The silicon-fluorine pair (Si_C–F_i) in 4H-silicon carbide in P6_3mc, No. 186 (on the quasi-cubic site of C, net spin 1 μB at charge +2 and 0 μB at charge +1, in a metastable form at charge +1) was studied in DD-r2SCAN (remark: one charge is never the lowest (negative U); the carrier changes its orbital on the way; from an extrapolated curve; such barriers missed their lab check, and real ones can be far lower), where its electron capture barrier Eb (classical, CCD, initial charge state q = +2) equals 1.11 eV and its classical barrier for hole capture at charge state +1 (configuration-coordinate diagram) equals 0.02 eV.
A magnesium dopant on a titanium site (Mg_Ti) in anatase titanium dioxide in I4_1/amd, No. 141 (net spin 1 μB at charge -1 and 0 μB at charge -2) was studied in HISS (remark: one charge is never the lowest (negative U); the carrier changes its orbital on the way; such barriers missed their lab check, and real ones can be far lower), where its electron capture barrier Eb (classical, CCD, initial charge state q = -1) equals 0.21 eV and its Marcus barrier for electron capture in charge state -1 equals 0.21 eV.
Within DFT (r2SCAN), the titanium-vacancy pair (Ti_In–V_In) in bixbyite indium oxide (on the In site with 6 O neighbours at a mean 2.18 Å and the In site with 6 O neighbours at a mean 2.19 Å, net spin 2 μB at charge +2 and 1 μB at charge +1) (remark: the same atoms are lower as another defect; one charge would lose its carrier to a band; from an extrapolated curve; such barriers missed their lab check, and real ones can be far lower) is found to have an electron capture barrier Eb (classical, CCD, initial charge state q = +2) of 0.33 eV and a Marcus barrier for electron capture in charge state +2 of 0.60 eV.
Within hybrid DFT (HSE06), C on O's site next to interstitial H in HfZrO4 in Pc (on the O site with 1 Hf + 2 Zr neighbours at a mean 2.11 Å, net spin 0 μB at charge +3 and 1 μB at charge +2, in a metastable form at charge +2) (remark: it has rearranged away from the named sites; one charge is never the lowest (negative U); the carrier changes its orbital on the way; from an extrapolated curve; such barriers missed their lab check, and real ones can be far lower) is found to have an electron capture barrier Eb (classical, CCD, initial charge state q = +3) of 0.01 eV.
Within hybrid DFT (HSE06), nitrogen in an interstitial position (N_i) in monoclinic zirconia (net spin 1 μB at charge 0 and 0 μB at charge -1, in a metastable form at charge 0) (remark: one charge is never the lowest (negative U); the host also self-traps holes; such barriers missed their lab check, and real ones can be far lower) is found to have a classical barrier for hole capture at charge state -1 (configuration-coordinate diagram) of 0.24 eV and a Marcus activation energy for hole capture by the defect in charge state -1 of 0.15 eV.
The titanium-vacancy pair (Ti_Ga–V_O) in β-gallium oxide (on the Ga site with 6 O neighbours at a mean 2.00 Å and the O site with 3 Ga neighbours at a mean 1.87 Å, net spin 1 μB at charge +2 and 0 μB at charge +1, in a metastable form at charge +2) was studied in DD-r2SCAN (remark: one charge is never the lowest (negative U); the pair isn't bound at some charges; such barriers missed their lab check, and real ones can be far lower), where its electron capture barrier Eb (classical, CCD, initial charge state q = +2) equals 0.51 eV and its Marcus barrier for electron capture in charge state +2 equals 0.48 eV.
Within hybrid DFT (HSE06), a vanadium dopant on an aluminum site in alpha-alumina (net spin 2 μB at charge 0 and 3 μB at charge -1) (remark: such barriers missed their lab check, and real ones can be far lower) is found to have an electron capture barrier Eb (classical, CCD, initial charge state q = 0) of 0.77 eV and a Marcus barrier for electron capture in charge state 0 of 0.75 eV.
Iron in an interstitial position (Fe_i) in monoclinic hafnium oxide (net spin 4 μB at charge +2 and 3 μB at charge +1) was studied in HISS (remark: such barriers missed their lab check, and real ones can be far lower), where its electron capture barrier Eb (classical, CCD, initial charge state q = +2) equals 0.61 eV and its Marcus barrier for electron capture in charge state +2 equals 0.54 eV.
The zirconium-lithium pair (Zr_Si–Li_i) in alpha-quartz silica in P3_221, No. 154 (net spin 1 μB at charge 0 and 0 μB at charge -1) was studied in DFT (r2SCAN) (remark: one vibration describes it poorly; from an extrapolated curve; such barriers missed their lab check, and real ones can be far lower), where its electron capture barrier Eb (classical, CCD, initial charge state q = 0) equals 1.09 eV, its Marcus barrier for electron capture in charge state 0 equals 0.26 eV and its Marcus activation energy for hole capture by the defect in charge state -1 equals 0.54 eV.
Within hybrid DFT (HSE06), Ni on Y's site in cubic Y2O3 in Ia-3 (on the Y site with 6 O neighbours at a mean 2.28 Å, net spin 1 μB at charge +2 and 0 μB at charge +1, in a metastable form at charge +2) (remark: the same atoms are lower as another defect; the host also self-traps holes; such barriers missed their lab check, and real ones can be far lower) is found to have a classical barrier for hole capture at charge state +1 (configuration-coordinate diagram) of 0.16 eV.
Within DD-r2SCAN, the zinc-vacancy pair (Zn_Al–V_N) in w-aluminum nitride (net spin 1 μB at charge -1 and 0 μB at charge -2) (remark: a lower electronic state was found; such barriers missed their lab check, and real ones can be far lower) is found to have an electron capture barrier Eb (classical, CCD, initial charge state q = -1) of 0.02 eV and a Marcus barrier for electron capture in charge state -1 of 0.02 eV.
Within DFT (r2SCAN), a nickel dopant on a lanthanum site (Ni_La) in A-lanthanum oxide (net spin 2 μB at charge -1 and 1 μB at charge -2, in a metastable form at charge -2) (remark: it has rearranged away from the named sites; one vibration describes it poorly; the carrier changes its orbital on the way; from an extrapolated curve; such barriers missed their lab check, and real ones can be far lower) is found to have an electron capture barrier Eb (classical, CCD, initial charge state q = -1) of 0.00 eV.